crystal & system & functional & remark & base-10 logarithm of the forward rate per unoccupied site in s⁻¹, from the gas at 1 Torr, 150 °C & base-10 logarithm of the forward rate per unoccupied site in s⁻¹, from the gas at 1 Torr, 250 °C & base-10 logarithm of the forward rate per unoccupied site in s⁻¹, from the gas at 1 Torr, 350 °C \\
\hline
fluorinated monoclinic HfO2(-111), with 18.3 F per nm² & ligand transfer F* + Al(CH3)3 → CH3* + AlF(CH3)2, which hands CH3 to a top Hf atom (originally bonded to 5 F and 3 O; already with 1 CH3 in place of as many F), 1.31 nm² cell & transition-state theory on RPBE//r2SCAN+rVV10 & r2SCAN+rVV10 missed its lab check on barriers; a higher saddle may lie on the way; a surface atom is also pulled from its site; the starting surface has a lower form; the surface is metastable, as it has a lower form & -11.6 & -9.6 & -8.2 \\